Calculated properties

## CsNi<sub>4</sub>S<sub>4</sub> (cesium nickel sulfide) in Cmmm, (0 1 0) facet, another cut, no spin
DFT (PBE) results
surface energy: 0.3 J/m²

## 2H-C drift layer with a thickness of 10 µm and a doping concentration of 5×10¹⁶ cm⁻³
Quantum ESPRESSO (PBE) results
remark: an upper limit
log10 of the tunnelling current at breakdown: -20 A/cm²

## K<sub>4</sub>CO<sub>4</sub> in C2/c
DFT (r2SCAN) results
volume: 16 Å³ per atom

## CsIr<sub>3</sub>Ge<sub>5</sub> (cesium iridium germanide) in P6/mmm, (0001) facet, another cut
r2SCAN+rVV10 results
remark: perhaps lowered by a distortion
surface energy: 0.4 J/m²

## Pr4O4Se3 in Amm2, (010) surface
the study of adsorption in HSE06+D4 (starting from r2SCAN's structures) results
adsorption energy of H by HSE06+D4: -1.88 eV

## lone Sn in polar HfO2 at Δμ(O) = −3 eV
Our DFT code (r2SCAN, Freysoldt) results
remark: Fermi level 2 eV below the conduction edge
formation energy: 0.503 eV

## Ge: germanium with 2 C and 1 P added, and 4 Ge removed, in charge state +1, structure 1a4364
Our DFT code (PBEsol) results
energy from the start: 0.21 eV

## PtSi39 in I-4
r2SCANh results
density: 2.68 g/cm³

## CsCl-type LaIn in Pm-3m
r2SCAN+rVV10 results
volume: 30 Å³ per atom

## Ho<sub>2</sub>NiAu<sub>2</sub>Sb<sub>2</sub> (holmium nickel gold antimonide) in P-4m2, (0 0 1) facet
learned potential, on a structure that it relaxed and DFT didn't results
adsorption energy of C by a learned potential, on a structure that it relaxed and DFT didn't: 3.24 eV
adsorption energy of CH3 by a learned potential, on a structure that it relaxed and DFT didn't: 0.72 eV
adsorption energy of C less that of CH3 by a learned potential, on a structure that it relaxed and DFT didn't: 2.51 eV

## InP with Mg impurities at 10^16.3 cm⁻³, grown at 750 °C under conditions corresponding to 1 on a scale from anion-poor (0) to anion-rich (1)
Our DFT code (r2SCAN) results
log10 of the holes per cm³: 16.29
log10 of the compensating charge per cm³: 13.93
supersaturation: -0.219 eV

## Li<sub>2</sub>CN<sub>2</sub> in I4/mmm
r2SCAN+rVV10 results
energy of formation: -0.8 eV per atom

## PbSn<sub>2</sub>O<sub>6</sub> (lead tin oxide) in P4<sub>2</sub>/mnm
hybrid DFT (HSE06) results
computed band gap: 1.8 eV

## KNa5P2 in Immm
r2SCAN+rVV10 results
energy of formation: -0.4 eV per atom

## SnSe with Na impurities at 10^20.2 cm⁻³, grown at 550 °C under conditions corresponding to 1 on a scale from anion-poor (0) to anion-rich (1)
VASP (PBEsol with hybrid band edges) results
remark: in holes, at the solubility limit
log10 of the doping limit per cm³: 20.16

## 0.7-µm-thick Al<sub>3</sub>InAsP<sub>3</sub> layer doped at 1 × 10¹⁵ cm⁻³
diode avalanche simulation with ionisation coefficients from HSE06-matched PBE bands and PBE phonons results
breakdown voltage: 46.8 V

## SrCa(O2)2 in C2
DFT (r2SCAN) results
volume: 13 Å³ per atom

## RbKZrO<sub>3</sub> (rubidium potassium zirconium oxide) in C2/m
r2SCAN+rVV10 results
density: 4.58 g/cm³
energy above competing phases: 25 meV/atom
cohesive energy: 5.42 eV/atom

## GaSb grown in a hydrogen ambient (10^−4 bar, 415 °C, anion share 0.55) with Zn at a doping level of 10^19.26 cm⁻³ and given a post-growth anneal at 350 °C
Our DFT code (r2SCAN) results
log10 of the holes per cm³: 19.26
log10 of the solubility per cm³: 20.56
supersaturation: -0.585 eV

## LiSr<sub>2</sub>NI<sub>2</sub> in P-3m1, Te replacing I (TeI)
r2SCAN+rVV10 results
room-temperature width of the acceptor's emission band: 0.37 eV
defect's Huang-Rhys factor: 14.4

## 10-µm-thick 2H-AlGa<sub>3</sub>N<sub>4</sub> drift layer doped to 5 × 10¹⁶ cm⁻³
VASP (PBE) results
breakdown voltage: 510 V
log10 of the tunnelling current at breakdown: -1.22 A/cm²
field at which electrons ionise 10⁴ times per cm: 3.73 MV/cm
electrons' drift velocity at breakdown: 0.898 10⁷ cm/s
holes' ionisation threshold: 3.58 eV

## NiSbTe in P2<sub>1</sub>3
DFT (r2SCAN) results
net moment: 0.0 μB per atom

## PbFCl-type LaSeF in P4/nmm, (111) surface
r2SCAN+rVV10 results
surface energy: 0.8 J/m²

## Zr<sub>2</sub>N<sub>2</sub>ClF in P-3m1
HSE06+D3 results
energy of formation: -2.4 eV per atom